DFT results

CaAsI in P21/m by hybrid DFT (HSE06) => calculated band gap with spin-orbit coupling 0.09 eV
Co5Pt in Amm2 by DFT (r2SCAN) => calculated band gap with spin-orbit coupling 0.00 eV
Y6BiAs3P2 in C2/m, No. 12 by hybrid DFT (HSE06) => calculated band gap with spin-orbit coupling 0.00 eV
V4WCr5 in P4/mmm, No. 123 by DFT (r2SCAN) => calculated band gap with spin-orbit coupling 0.00 eV
Ni3Au2Al2 in R-3m, No. 166 by DFT (r2SCAN) => calculated band gap with spin-orbit coupling 0.00 eV
PdPtF5 in C2/c by DFT (r2SCAN) => calculated band gap with spin-orbit coupling 0.00 eV
Ba4PaPu3O12 in C2/m, No. 12 by DFT (r2SCAN) => calculated band gap with spin-orbit coupling 0.00 eV
Ta4GeC2Sb in P-6m2, No. 187 by DFT (r2SCAN) => calculated band gap with spin-orbit coupling 0.00 eV